DFT results

compound; case; functional; remark; result
SiMe3F adsorbed on bare C54-TiSi2(001); coverage 0.64 per nm², reacted: split into SiC3H9 (on Si and Ti) and F (on Ti), 1 Si-F bond opened; r2SCAN+rVV10; "not checked against measurements; the thin slab distorts; the surface is metastable, as it has a lower form; other products may be lower"; reactive adsorption energy from the gas (negative if exothermic) -1.33 eV
gas-phase reaction N(CH3)3 → CH3N(CH2)CH3 + H; -; rev-vdW-DF2//PBE0-D3(BJ); not checked against measurements; reaction enthalpy at 298 K 374.8 kJ/mol
iPrOH adsorbed on bare Cu(111); coverage 1.14 × 10¹⁴ cm⁻², molecular state; vdW-DF2; the same calculation in r2SCAN+rVV10 missed its lab check; adsorption energy (negative if bound) -0.43 eV
gas-phase reaction RuCp2 + C6H5OH → Ru(OC6H5)Cp + CpH; "second reactant: a molecular model of a phenolic hydroxyl; surface modeled: an oxidised carbon mask, or a resist"; PW6B95-D3(BJ)//ωB97X-D3(BJ); "not checked against measurements; the saddle lies below the separated products"; activation enthalpy at 298 K (from separated reactants, singlet path) 188.3 kJ/mol
the gas-phase ion-pair formation e⁻ + MoCl5(NHMe) → MoCl4(NHMe)⁺ + Cl⁻ + e⁻; -; r2SCAN-D4//ωB97X-D3(BJ); not checked against measurements; thermochemical threshold energy at 0 K 6.50 eV
β-Si3N4(0001) with 6.0 NH2 and 6.0 NH per nm²; "F atom (in F5Mo; bonded to Mo; 4.0 Å above the adsorbate-free surface's top heavy atom) of reacted MoF6 (split into F5H2MoN (with NH2 from the slab, with no bond to the surface) and F (on Si)), coverage 0.67 per nm²"; r2SCAN ΔSCF on r2SCAN+rVV10 geometries; "its lab check passed, but had no case like this; other products may be lower; less sure, as electrons probably drifted into a level that the hole pulls down; a charge-transfer final state, so the main line may lie higher"; core-level F 1s binding energy (from the vacuum level of the adsorbate-free surface, calibrated to one measured line) 688.42 eV
dissociative electron attachment to gas-phase AsO2 yielding AsO⁻ + O; -; B2GP-PLYP-D3(BJ)//ωB97X-D3(BJ); not checked against measurements; thermochemical threshold energy at 0 K 2.33 eV
polar orthorhombic (Pca21) HfO2 with N on 6.25% of the anion sites and compensating vacancies on 3.12% of the O sites; stress-free, Hf32O58N4 cell, uniform polarization reversal through the tetragonal structure; DFT-PBEsol; "not checked against measurements; the tetragonal structure is distorted"; "switching barrier 32.1 meV per formula unit; energy of the reversed state relative to the start, with the dopants left in place 8.1 meV per formula unit; spontaneous polarization (half the charge switched along c) 42.4 μC/cm²"